I-copper tungsten selenide by r2SCAN => density-of-states mass of the electrons 3.63 mₑ, electron mass in the lightest direction 1.53 mₑ, electron mass in the heaviest direction 8.91 mₑ, electrons' distance to the next band at their edge 0.48 eV, density-of-states mass of the holes 2.71 mₑ, hole mass in the lightest direction 0.61 mₑ
Ca3Sb2I6 in R-3m by r2SCAN => density-of-states mass of the electrons 0.31 mₑ, electron mass in the lightest direction 0.11 mₑ, electrons' distance to the next band at their edge 1.29 eV, density-of-states mass of the holes 2.06 mₑ, hole mass in the lightest direction 1.75 mₑ, holes' distance to the next band at their edge 0.85 eV
2H beta-gallium selenide by r2SCAN => density-of-states mass of the electrons 0.29 mₑ, electron mass in the lightest direction 0.23 mₑ, electron mass in the heaviest direction 0.25 mₑ, electrons' distance to the next band at their edge 0.96 eV, density-of-states mass of the holes 0.62 mₑ, hole mass in the lightest direction 0.14 mₑ [experiment: electron mass = 1.6 m_e (hexagonal, along c), hole mass = 0.8 m_e (hexagonal, in the basal plane)]
AgK2SbS3 in P2_13 by r2SCAN => density-of-states mass of the electrons 5.60 mₑ, electron mass in the lightest direction 1.54 mₑ, electron mass in the heaviest direction 1.54 mₑ, electrons' distance to the next band at their edge 0.09 eV, density-of-states mass of the holes 12.55 mₑ, hole mass in the lightest direction 10.22 mₑ
Sr5Sb2O2 in Pbam by r²SCAN+rVV10 => density-of-states mass of the electrons 0.43 mₑ, electron mass in the lightest direction 0.31 mₑ, electron mass in the heaviest direction 0.83 mₑ, electrons' distance to the next band at their edge 0.13 eV, density-of-states mass of the holes 0.55 mₑ, hole mass in the lightest direction 0.15 mₑ
perovskite TaThN3 by r²SCAN+rVV10 => density-of-states mass of the electrons 0.98 mₑ, electron mass in the lightest direction 0.22 mₑ, electron mass in the heaviest direction 0.22 mₑ, electrons' distance to the next band at their edge 0.00 eV, density-of-states mass of the holes 0.54 mₑ, hole mass in the lightest direction 0.30 mₑ
silicon diselenide (SiSe2) in I-42d by r²SCAN+rVV10 => density-of-states mass of the electrons 1.42 mₑ, electron mass in the lightest direction 0.44 mₑ, electron mass in the heaviest direction 0.73 mₑ, electrons' distance to the next band at their edge 0.27 eV, density-of-states mass of the holes 2.87 mₑ, hole mass in the lightest direction 1.04 mₑ
Bi3IBr in C2/m by r²SCAN+rVV10 => density-of-states mass of the electrons 0.41 mₑ, electron mass in the lightest direction 0.13 mₑ, electron mass in the heaviest direction 0.47 mₑ, electrons' distance to the next band at their edge 0.42 eV, density-of-states mass of the holes 1.46 mₑ, hole mass in the lightest direction 0.82 mₑ